Q: What does HSE06 give for tetragonal lanthanum palladium zinc silicide LaPdZn2Si (I4mm, No. 107)?
A: The volume is 19.2 Å³ per atom.

Task: estimate the rMS-RPBEl result for hexagonal aluminum antimonide AlSb (P63/mmc, No. 194) (+1% isotropic strain within the (0001) plane) (remark: doubtful).
Answer: energy relative to the unstrained cell 1.428 meV/atom

Q: What does r2SCAN give for trigonal ordered Mg0.5Zn0.5S (P3m1, No. 156) (+1.2% isotropic strain within the (0001) plane)?
A: The volume is 21.4 Å³ per atom.

Task: estimate the r2SCAN+rVV10 result for tetragonal intermetallic AgCo7 (P4/mmm, No. 123).
Answer: magnetic moment 1.61 μB per atom

Task: estimate the GW (G₀W₀@HSE06) result for triclinic magnesium bismuth oxide MgBi4O8 (P-1, No. 2) (-1% isotropic strain within the (001) plane).
Answer: calculated smallest direct gap 2.634 eV

Q: What does PET-OMat-S (machine-learned potential) give for orthorhombic ordered Ta0.25Nb0.75Mo (Pmmm, No. 47) (remark: without LO-TO splitting)?
A: The highest zone-center phonon is 247 cm⁻¹.

Q: What does LAK give for hexagonal ordered Si0.5Ge0.5 (P-6m2, No. 187)?
A: The energy relative to the zinc blende structure is 7.15 meV/atom.

Task: estimate the PBEsol result for tetragonal lithium actinium lead selenide LiAcPb2Se4 (I4/mmm, No. 139).
Answer: calculated band gap 0.61 eV